Calculated properties

PBEsol gives Ga_Mg^{0} (next to 12 Mg) in Mg14GaSn (P-6m2, hexagonal) (32-atom supercell, referenced to the pure elements) a formation energy of -0.38 eV.

LDA predicts that V_H^{0} in H2Pb3O3I2 (P-1, triclinic) (40-atom supercell, referenced to the pure elements) (remark: doubtful: it includes the strain energy of another functional's geometry) has a formation energy of 2.29 eV.

PET-OMat-S (machine-learned potential) predicts that Mg_Cd^{0} (site 3 of 3) in Mg3Cd3S5Te (Cm, monoclinic) (36-atom supercell, referenced to the pure elements) has a formation energy of -1.49 eV.

TM predicts that V_B^{0} in Hf3B2Bi (P63/mmc, hexagonal) (36-atom supercell, referenced to the pure elements) (remark: doubtful: it includes the strain energy of another functional's geometry) has a formation energy of 1.58 eV.

MACE-MPA-0 (machine-learned potential) gives a neutral Zn-on-Cd antisite (site 2 of 2) in MgCd2Zn4S7 (Cm) (28-atom cell, from the pure elements) a formation energy of -0.32 eV.

PBEsol predicts that Ga_As^{0} (next to 4 Al) in Ga3AlP3As (Pmm2, orthorhombic) (32-atom supercell, referenced to the pure elements) has a formation energy of 2.74 eV.

PBEsol gives Ni_Pd^{0} in PdNi2InSb (P3m1, trigonal) (30-atom supercell, referenced to the pure elements) a formation energy of 0.66 eV.

N12 gives Rb_i^{0} in Rb2ZnGe (Cmcm, orthorhombic) (32-atom supercell, referenced to the pure elements) (remark: doubtful: it includes the strain energy of another functional's geometry) a formation energy of 2.00 eV.